DFT results

Ba₂LaAu in P4mm, no. 99 by HSEsol+SOC → theoretical energy band gap 0.00 eV
CaThI₆ in C2/m, no. 12, ultrathin sheet, 2 layers thick by HISS+SOC → theoretical energy band gap 3.77 eV
Sr₂Ag₂In in P4/mbm, no. 127 by HISS → theoretical energy band gap 0.00 eV
L12 TiAl₃ by hybrid DFT (HSE06) → theoretical energy band gap 0.00 eV [experiment: TiAl3 (phase not stated): band gap = 0 eV (metallic, no gap)]
B4PAs2Sb in R3m, (11-20) surface, 3.4 Å film by HISS+SOC → theoretical energy band gap 2.40 eV
TlSe-type In₀.₅Ga₀.₅Te by HISS → theoretical energy band gap 0.30 eV
ScNi₂Sb(110) surface in Fm3̄m, no. 225, 6.5 Å thick by DFT (r2SCAN) → theoretical energy band gap 0.00 eV
RhCo₂ in P4/nmm, no. 129 by hybrid DFT (HSE06) → theoretical energy band gap 0.00 eV
CdSn₄Te₅(110) surface in I4, no. 79, 13.9 Å thick by TASK → theoretical energy band gap 0.50 eV
ordered CdS₀.₈Te₀.₂(100) surface in I4̄m2, no. 119, 6.3 Å thick by hybrid DFT (HSE06) → theoretical energy band gap 1.89 eV [experiment: CdS0.8Te0.2 (alloy, wurtzite, P63mc): optical gap = 2.0 eV (film, direct allowed transition, optical transmission)]
CsLiTiF6 in P312 by DFT (PBEsol) → theoretical energy band gap 4.93 eV
TaAu₅(010) surface in Amm2, no. 38, 7.0 Å thick by hybrid DFT (HSE06) → theoretical energy band gap 0.00 eV
BaCaAsF in P4/nmm, no. 129 by DFT (PBEsol) → theoretical energy band gap 1.36 eV
MgPb₂Sn₂Te₅ in Cm, no. 8 by WC → theoretical energy band gap 0.29 eV
VMo₃, (010) thin film, ≈9-Å-thick layer, film plane {110} in the underlying cubic frame, outermost V exchanged for Ta by hybrid DFT (HSE06) → theoretical energy band gap 0.00 eV
Sr₂Pb₂Sb₂O in I4mm, no. 107 by LAK → theoretical energy band gap 0.48 eV